ZrO2(-111) (monoclinic, fluorinated surface, 18.0 F/nm²), reaction Zr(C2H5)2* + F* + Zn(C2H5)2(g) → Zr(C2H5)3* + ZnF(C2H5)(g) at a top Zr atom (originally bonded to 6 F; already out on the surface, 6.4 Å from its lattice site), reconstructed surface, 1.33 nm² cell
functional: ωB97M-V//r²SCAN+rVV10
remark: not checked against measurements; the last uptake includes an O atom's return to its site; the surface has many rebuilt forms, and lower ones may exist; the surface is metastable, as it has a lower form
reaction energy of the ligand's uptake: 1.32 eV

(0001) surface of fluorinated α-Al2O3, 10.2 F atoms/nm², reaction Al* + F* + NH3(g) → Al(NH2)* + HF(g) at a top Al atom (originally bonded to 3 F and 3 O), reconstructed surface, 1.37 nm² cell
functional: r²SCAN+rVV10
remark: not checked against measurements; the surface has many rebuilt forms, and lower ones may exist
reaction energy of the ligand's uptake: 0.04 eV

amorphous ZrF4, reaction Zr* + F* + HI(g) → ZrI* + HF(g) at a top Zr atom (originally bonded to 6 F), 1.39 nm² cell
functional: ωB97M-V//r²SCAN+rVV10
remark: not checked against measurements; one site of one small amorphous model
reaction energy of the ligand's uptake: 0.44 eV

α-AlF3(11-20) surface, reaction AlI* + F* + SiI4(g) → AlI2* + SiFI3(g) at a top Al atom (originally bonded to 5 F), 1.39 nm² slab cell
functional: ωB97M-V//r²SCAN+rVV10
remark: not checked against measurements; a state may be metastable
reaction energy of the ligand's uptake: 0.33 eV

HfF4 (100) surface, reaction Hf(OiPr)* + F* + iPrOH(g) → Hf(OiPr)2* + HF(g) at a top Hf atom (originally bonded to 6 F), 1.52 nm² slab cell
functional: RPBE//r²SCAN+rVV10
remark: not checked against measurements; a state may be metastable
reaction energy of the ligand's uptake: 0.91 eV